Computed values

ωB97X-D3(BJ) gives the reactant complex of the gas-phase ligand exchange MoCp2Cl2 + BH3 → MoHCp2Cl + BH2Cl (singlet) a separation of the boron and chlorine atoms between which the reaction forms a bond of 2.02 angstrom and a B-Cl MBO (bond formed on reaction) of 0.63.